Simulation summary

1. NiWxMo1−xO4 (x = 0.875) (space group #13), random solid solution: r²SCAN+U V/N 10.7 Å³/atom
2. orthorhombic ZnFeF4 (space group #65), (100)-oriented surface, F-terminated, with ZnFeF2 beneath, from the bulk band edges: hybrid DFT (HSE06) ionization energy 6.72 eV
3. tetragonal LaCu2Ge2 (space group #139), (001)-oriented surface, Ge-terminated, with 2 Cu beneath: DFT (r2SCAN) work function 4.81 eV
4. Ba2Ni5Ge4 (space group C2/m), (100) surface, ending in Ba over Ni: DFT (r2SCAN) surface energy γ 1.07 J m-2